Simulation summary

InGa (space group C2/m) by r2SCAN → cell volume per atom 22.6 Å³/atom